Computed values

According to r²SCAN, an In atom (bonded to 6 O; 3.56 Å from the defect) at interstitial H (charge -1; as a hydroxyl; nearest metals Zn at 2.4 Å, Zn at 2.5 Å, Zn at 2.6 Å, Zn at 2.8 Å and In at 3.3 Å) in amorphous In-Zn oxide (In:Zn = 1:1) (remark: not checked against measurements; a learned potential made the glass; it may ionize in a larger cell; metals trap two of the electrons, and in HSE06 such forms are almost never as stable as charge +1; without the cell's charged background, about 0.2 eV higher per unit of positive charge; with the core hole its sign may differ) has an In 1s binding energy shift in the initial-state approximation, relative to the In mean in the pristine film of -0.03 eV and an In 1s BE shift (initial state only, same atom, defective minus pristine) of -0.01 eV.

According to HSE06 on r2SCAN geometries, hexagonal ZnO (P6_3mc) (B4 structure, biaxial tension with ε_xx = ε_yy and σ_zz = 0, z ⊥ (0001)) (remark: on a coarse k-mesh that may miss the band edges) has a band gap at the r2SCAN maximum stress of 2.50 eV.

According to r²SCAN, Bi on Al's site in α-Al2O3 (R-3c) (charge +2) has a nearest-neighbor Bi–O distance (3 O atoms) of 2.02 angstrom, a Bi–O bond-stretching stiffness for each of the 3 O atoms closest to Bi of 17.9 eV/Å², a d(Bi–O) for the 4th–6th nearest O atoms of 2.12 angstrom and a bond-stretching force constant k between Bi and its 4th through 6th closest O atoms of 9.8 eV/Å².

According to r²SCAN, O-site C with added H close to the a-Al2O3/a-InGa3Zn2O8 interface (at a depth of 5.9 Å in amorphous InGa3Zn2O8 from interface 1) (remark: one site in one model; a metastable level in HSE06; the glass itself may hold the carrier; the passivant doesn't stay bonded at the defect; includes a wider rearrangement of the stack; the same calculation in HSE06 missed its lab check) has a thermodynamic charge-state transition energy (+4/+3) measured from the valence band top of amorphous InGa3Zn2O8 of 0.28 eV.

At the PBEsol on HSE06 geometries level, the In_Ga-Zn_Ga associate in beta-Ga2O3 (C2/m) (charge 0, spin 1/2, on the Ga site with 4 O at a mean 1.84 Å and the Ga site with 6 O at a mean 2.00 Å, about Cs symmetry, nucleus: Ga with 6 O at 1.88 to 2.10 Å, 4.35 Å from the atom with the most spin, mean of 2 alike) (remark: the sign means little, as η is near 1) shows a C_Q(⁶⁹Ga) of -16.3 MHz.

According to PBE0-D3(BJ)//ωB97X-D3(BJ), the gas-phase dissociative electron attachment e⁻ + As(NEt2)2(OH) → As(NEt2)(OH) + NEt2⁻ (remark: not checked against measurements) has a thermochemical threshold at 0 K of 1.78 eV.

According to PBEsol, the band of the up-and-down vibration of H bonded to three Mo (mixed with the in-plane vibration of H bonded to three Mo; one mode per cell) at the reacting site before the step Et* + H* → C2H6 (earlier: C2H6 dissociates at a bond to H) on bare Mo(110) (1.1 nm² cell) (remark: not checked against measurements) has an infrared intensity per cell for polarization perpendicular to the surface of 0.3 km/mol.

At the harmonic transition-state theory on rev-vdW-DF2 level, the reaction CCCHCO* → CCHCC* + O* on Ir(100) (remark: this method missed its lab check on barriers) shows a log10 k_fwd (s⁻¹) at 200 °C of 0.0, a log10 k_fwd (s⁻¹) at 300 °C of 2.1, a log10 k_fwd (s⁻¹) at 400 °C of 3.6 and a log10 of the backward rate constant in site⁻¹ s⁻¹ at 300 °C and unit coverages of 4.5.

At the r2SCAN+rVV10 on rescaled rev-vdW-DF2 geometries level, subsurface interstitial H under the Al-terminated γ-TiAl(110) surface (indices of the four-atom cell, the most weakly bound atom of an adsorbed layer of 10.2 H atoms/nm² (7 per cell), with the others left on the surface, most stable site 2.15 to 5 Å deep) (remark: the same calculation in rev-vdW-DF2 missed its lab check on pure metals; the slab may have a lower magnetic state) shows a ΔE vs. H(ads) of 0.13 eV.

At the PBE0-D3(BJ) on r2SCAN+rVV10 geometries level, the reaction Si-O + HCl → Si-Cl + H-O of one molecule with one Si-O bond in standard-density a-SiO2 network prepared by the bond-switch technique (one site picked for a low-lying product, d(Si–O) = 1.63 Å, ∠Si–O–Si = 130°, attacked Si bound to 4 O, leaving O to 2 Si) (remark: the glass is a bond-switching model) shows a calculated gamma-point energy gap of the simulation cell before exposure to the molecule of 8.31 eV, a calculated HOMO–LUMO gap of the reactant-complex cell at Γ of 7.75 eV, a calculated supercell bandgap at the Γ point in the transition state of 7.03 eV and a calculated Γ–Γ gap of the periodic cell in the product configuration of 8.09 eV.

At the ωB97M-V/SMD//B3LYP-D4 level, the aqueous oxidation of the Ge-Ge bond of Ge(OGeH3)2(GeH3)-GeH3 (a cluster model of germanium under its native oxide) by H2O2 (3 extra explicit H2O, [etchant] = 1 M, multistep oxidation pathway) (remark: this method missed its lab check; ωB97M-V's barriers for Ge and SiGe are far above those from measured etch rates) shows a largest free energy barrier at 25 °C measured from the reactants or any preceding minimum of 130.9 kJ mol⁻¹, a log10 k (Eyring, per bond, k in s⁻¹, 25 °C, 1 M etchant) of -10.1 and a log_10 of the per-bond second-order Eyring rate constant (M⁻¹ s⁻¹) at 25 °C in the dilute limit of -10.1.

At the r2SCAN+rVV10 level, the reaction PH3(g) + CH3* → PH2* + CH4(g) (exchange with a surface group; the molecule's H atom bonds to the surface group's C atom, and the rest of the molecule stays on the surface) at a surface Ga atom on otherwise clean GaAs(111)A-2×2 (next to an H-covered As atom, in-plane cell area 1.66 nm²) (remark: not checked against measurements) shows an adsorption energy before reaction (negative if bound) of -0.65 eV, an energy change on going from the separated reactants to the separated products of -0.76 eV, a reaction energy from separated reactants to adsorbed products, before desorption of -0.94 eV and a desorption energy E_des (gaseous product) of 0.17 eV.

According to r²SCAN, beryllium impurity atoms dissolved in orthorhombic TiSi2 (Fddd) (rich limits from the elemental reference phases or the onset of spontaneous vacancy formation, neglecting secondary compound phases) (remark: not checked against measurements) has a Q_int (equilibrium, Ti-rich, from the most stable site) of 1.98 eV and a Q_int (equilibrium, Si-rich, from the most stable site) of 1.38 eV.

According to CCSD(T) with measured sublimation enthalpies and rev-vdW-DF2's formation energy of the solid, Sc(N(CH3)2)3(g) + 3 Al(C2H5)3(g) → Al3Sc(s) + 3 CH3NCH2↑ + 9 C2H4↑ + 6 H2↑ has an enthalpy of reaction at 298 K of 9.14 eV.

According to harmonic transition-state theory on RPBE//rev-vdW-DF2, the surface step SiH4* + I* → SiH3* + HI* on the Si-terminated Mo3Si(110) surface carrying 5.9 preadsorbed I per nm² (lateral cell area: 1.35 nm²) (remark: an adsorbed state may be short-lived) has a log10 of the backward rate constant in site⁻¹ s⁻¹ at 300 °C and unit coverages of 0.0.

At the r2SCAN+rVV10 level, a Cl atom (bonded to 3 Ta of the surface; one of 4 alike) of reacted MoCl5 (split into Mo (on Ta) and 5 × Cl (on Ta)) on bare Ta(110) (coverage 0.81 per nm²) (remark: other products may be lower) shows a shortest Cl–Ta bond length to the surface of 2.53 angstrom, a longest Cl–Ta bond length to the surface of 2.68 angstrom and a vertical distance above the highest heavy atom of the adsorbate-free surface of 2.0 angstrom.

At the LAK ΔSCF on r2SCAN geometries level, a Zn atom (neighbours O at 1.94, 1.97 and 2.03 Å; H at 1.67 Å; nearest metal Zn at 2.91 Å; 1.67 Å from the defect) at interstitial H (charge -1; as H on metal; nearest metals Zn at 1.7 Å, Ga at 1.8 Å, In at 2.6 Å, Ga at 3.0 Å and Zn at 3.0 Å) in amorphous oxide with a metal composition of In:Ga:Zn = 2:1:3 (remark: not checked against measurements; a learned potential made the glass; usually not the lowest form at this charge; without the cell's charged background, about 0.2 eV higher per unit of positive charge) shows a ΔBE(Zn 2p) relative to the Zn mean in the defect-free film of -0.08 eV.

At the transition-state theory on ωB97M-V//r2SCAN+rVV10 level, the reaction S-H* + WF6 → S-WF5* + HF (first ligand exchange) on sphalerite-type ZnS(110) carrying one H2S per surface Zn atom, one in three dissociated to SH and H (lateral cell area of 1.22 nm²) (remark: r2SCAN+rVV10 missed its lab check on barriers; the reference surface relaxed to a lower form) shows a log10 k_ads→TS (k in s⁻¹) at 300 °C of 3.9 and a log10 k_ads→TS (k in s⁻¹) at 400 °C of 5.2.

According to r²SCAN, a V_O–F complex near the o-Hf0.5Zr0.5O2(100)/a-SiO2 interface (in orthorhombic Hf0.5Zr0.5O2, 0.3 Å from interface 1) (remark: one site in one model; not checked against measurements) has a binding energy (positive if bound) relative to interstitial F 5.9 Å into the amorphous SiO2 (Fermi level at the VBM of orthorhombic Hf0.5Zr0.5O2) of 3.06 eV.

According to rev-vdW-DF2, the reaction SiH3CH3* → CH3* + SiH3* on Si-terminated TaSi2(10-12) precovered with 7.9 CH3 per nm² (lateral cell area: 1.53 nm²) (remark: this method missed its lab check on clean surfaces' barriers; the surface itself rearranges; the layer rearranges into a higher form than its reference, and a lower one may exist; the layer has a lower arrangement that the search missed; the barrier may be too high, as the path starts above the reactants' lowest state; counts from the reactant's rearranged layer; the top may be too high, as its layer is in a higher form than the reactant's; further bonds break past the saddle) has a reverse activation energy relative to the separately adsorbed products of 1.94 eV.

According to r²SCAN, the La_Ca-Na_Ca associate in alpha-CaF2 (charge 0, atom: F with 1 La at 2.34 Å, 2 Ca at 2.35 Å and 1 Na at 2.51 Å, 2.3 Å from the defect) has a ground-state q_Bader(F) of -0.82 e and a shift in the QTAIM atomic charge of F from its value in the defect-free crystal of 0.03 e.

According to RPBE, the point defect S_Ni in Ni (remark: this method missed its lab check) has a hydrostatic strain-induced shift in formation energy at ΔV/V = -1.5% of 37 meV, a hydrostatic strain-induced shift in formation energy at ΔV/V = +1.5% of -42 meV, a formation energy shift under -2% in-plane biaxial strain on (111), energetically preferred orientation of 18 meV, a formation energy shift under +2% in-plane biaxial strain on (111), energetically preferred orientation of -117 meV, an E_form(ε = -1%) − E_form(ε = 0), uniaxial σ ∥ [100], lowest-energy orientation of 0 meV and an E_form(ε = +1%) − E_form(ε = 0), uniaxial σ ∥ [100], lowest-energy orientation of -22 meV.

According to rev-vdW-DF2, the reaction Ni(tmeda)Cl2* + Si* → Ni(tmeda)Cl* + SiCl* on Ni/Si-terminated NiSi(111) precovered with 2.6 Si per nm² (1.54 nm² cell, tmeda: tetramethylethylenediamine) (remark: further bonds break past the saddle) has a Ni-Cl bond length in the transition state (breaking bond) of 4.28 angstrom, a Cl-Si bond length in the transition state (forming bond) of 2.77 angstrom, a rigid-slab imaginary frequency at the first-order saddle point, given as a positive number of 86 cm-1, a transition-state net Bader charge of the adsorbate of -0.73 e and a ZPE difference between transition state and initial state of -0.01 eV.

According to HSE06 ΔSCF on r2SCAN geometries, the F_O-La_Hf associate in ZrHfO4 (Pc) (polar orthorhombic phase, Hf and Zr in alternate (001) planes, charge -2, on the O site with 2 Zr at 2.04 to 2.16 Å and 1 Hf at 2.13 Å, atom: O with 2 Zr at 2.06 to 2.29 Å, 1 Hf at 2.18 Å and 1 La at 2.30 Å, 2.3 Å from the defect) (remark: such values missed their lab check) has an O 1s binding energy shift with respect to the corresponding site in the pristine bulk of -0.66 eV and an O 1s XPS chemical shift vs. the mean of all oxygen sites in the defect-free crystal of -0.43 eV.

At the r²SCAN level, an O atom (bonded to 2 In and 2 Zn; 2.62 Å from the defect) at interstitial H (charge +1; as a hydroxyl; nearest metals Zn at 2.4 Å, Zn at 2.5 Å, Zn at 2.5 Å, Zn at 2.6 Å and In at 2.7 Å) in amorphous In-Zn oxide (In:Zn = 1:5) (remark: such values missed their lab check; a learned potential made the glass) shows a ¹⁷O quadrupolar coupling constant C_Q of 2.98 MHz and an EFG asymmetry parameter η of 0.29.

At the B3LYP-D4/C-PCM level, the third intermediate in the aqueous cleavage of the Si-Ge bond of Si(GeH3)(OH)2-GeH3 (a cluster model of SiGe) by HF with HCl (3 further explicit waters, etchant at 1 mol/L, its parts already together, associative path; at this point: with the bond broken and a new group on the center) shows a silicon–germanium separation along the bond to the leaving group of 4.208 angstrom, a silicon–fluorine distance in the new bond of 1.622 angstrom and a bond angle between the newly attached and departing groups of 79 degrees.

At the r²SCAN level, the P_In-P_In associate in InP (net charge 0 e) shows a mean QTAIM charge q(In) of 2 atoms 3.4 Å from the centre of the defect of 0.82 e, a Bader charge of one P atom 3.6 Å from the defect center of -0.59 e, a Bader charge of one P atom 3.7 Å from the defect center of -0.58 e, a Bader charge of one P atom 4.0 Å from the defect center of -0.59 e, a Bader charge of one In atom 4.1 Å from the defect center of 0.83 e and a Bader charge of one P atom 4.7 Å from the defect center of -0.82 e.

At the r2SCAN+rVV10 level, the reaction AsH3(g) + Cl* → AsH2* + HCl(g) (exchange with a surface group; the molecule's H atom bonds to the surface group's Cl atom, and the rest of the molecule stays on the surface) at a surface In atom on otherwise adsorbate-free InAs(110) surface (next to an H-covered As atom, in-plane cell area 1.57 nm²) (remark: not checked against measurements; no saddle was found) shows an E_a (relative to the adsorbed state) of 1.39 eV.

At the HSE06 on r2SCAN geometries level, an ordered alloy with B on 1 of 16 Ge sites in Ge (Fd-3m) (neutral Ge15B cell of symmetry F-43m, in shear on (111) along [11-2], other stresses relaxed) (remark: not checked against measurements; a rough estimate, from a coarse k-mesh; earlier instabilities weren't tested) shows an ideal shear strength τ_max (estimated at the strain where the r2SCAN stress peaks) of 6.72 GPa.

According to HSE06-D3(BJ) on r2SCAN+rVV10 geometries, a bilayer of GaSe-type GaInS2 (S-Ga-In-S from the bottom) on SnSe2 midway between AbC AbbA and AbC BccB stacking (stacking notation starts at the bottom, capitals mark anions, common in-plane lattice imposed on the layers) (remark: not checked against measurements; sensitive to the layer spacing, which this method didn't relax) has an energy relative to AbC AbbA stacking of 26.64 meV per unit cell.

At the RPBE//rev-vdW-DF2 level, the reaction Ru(C6H6)(tmm)* → Ru(cyclo[CCHCHCHCHCH])(tmm)* + H* on Ru(0001) precovered with 7.5 CO per nm² (1.59 nm² cell, tmm: trimethylenemethane) shows a transition-state destabilisation relative to the clean surface, both energies referenced to the gas (positive = less stable) of 1.01 eV.

According to r²SCAN, Sn on S's site in Zn4SeS3 (P-43m) (an ordered alloy) (remark: the spin is unsure) has a m_loc(Sn), q = -1, PAW-sphere projection of 0.28 μB.